Calculated properties

crystal	space group	theory	result
Hf4GaC2Te	P-6m2	r²SCAN	permittivity at 633 nm (ε1) -0.97; permittivity at 633 nm (ε2) 16
Sr2AmVO6	Fm-3m, no. 225	r²SCAN	energy of formation -3.0 eV per atom
LaNi4Sn6	Fmm2, no. 42	r²SCAN	states at the Fermi level 0.47 per eV per atom
Y3AlVS7	P63, no. 173	r²SCAN	shear modulus 40.3 GPa; Young's modulus 100 GPa; Poisson ratio 0.24; density 3.82 g/cm³; hydrostatic bulk modulus 65.5 GPa; universal anisotropy index 0.08
Ba2GaSn3	Pmm2, no. 25	r²SCAN	wavelength (dip in reflectance) 470 nm; reflectance (dip in reflectance) 40 %
Ba3(BO3)P	P63/mmc, no. 194	r²SCAN shifted to the HSE06 gap	refractive index at long wavelengths 2.18; electronic permittivity 4.75; refractive index at 589 nm 2.36; birefringence at long wavelengths 0.019; birefringence at 589 nm 0.024; onset of direct absorption at 1 per μm 2.64 eV
NaCdInBr4	P21/m, no. 11	r²SCAN+rVV10	electrons per atom (filled shells, Cd 4d) 10; band centre from the valence band top (filled shells, Cd 4d) -7.96 eV; electrons per atom (filled shells, In 5s) 1.9; band centre from the valence band top (filled shells, In 5s) -2.23 eV; electrons per atom (filled shells, In 5p) 0.8; electrons per atom (filled shells, Br 4p) 5.6
Cu3MnV4O14	P1, no. 1	r²SCAN+U	elastic constant (C44) 46.6 GPa; elastic constant (C55) 44.9 GPa; elastic constant (C66) 28.7 GPa; elastic constant (C14) 0.2 GPa; elastic constant (C15) -11.7 GPa; elastic constant (C16) -23.6 GPa
MnGa2MoO8	Cmmm, no. 65	r²SCAN+U	mean Bader basin volume (Mn) 6.8 Å³; mean Bader basin volume (Ga) 6.9 Å³; mean Bader basin volume (Mo) 8.3 Å³; mean Bader basin volume (O) 11.6 Å³
Sr3Ag2Ga9	Immm, no. 71	r²SCAN	permittivity at 633 nm (ε1) -4.2; permittivity at 633 nm (ε2) 29
Y2ZnPdO6	P21/c	r²SCAN with spin–orbit coupling	r2SCAN gap with the coupling 1.82 eV
RbK2PaI8	P2/m, no. 10	r²SCAN+rVV10	field gradient Vzz (Rb) -4.72 ×10²¹ V/m²; field gradient's asymmetry (Rb) 0.20; quadrupole coupling size (Rb) 15.2 MHz; highest NQR line (Rb) 7.66 MHz; field gradient Vzz (K) 1.33 ×10²¹ V/m²; field gradient's asymmetry (K) 0.18